DFT results

Crystal; Space group; System; Functional; Result
InGa4AlP6; R3; +2% biaxial strain in the (0001) plane; r2SCAN+D3(BJ); "softest optical mode frequency at q = 0 (negative if unstable) 74.80 cm-1; average ε∞ 9.067; n_avg (long-wavelength limit, mean over directions) 3.011"
Nb1 S8 Ta1 W2; No. 187; -; vdW-DF-C09; ΔEf -1.29 eV per atom
Al2 N1 P1; No. 160; -1% biaxial strain in the (11-20) plane; DFT-LDA; atomic volume 14.4 Å3/atom
Mg3AsBi; Cmme; -; DFT (PBE); maximum first-shell bond length around bismuth 3.084 Å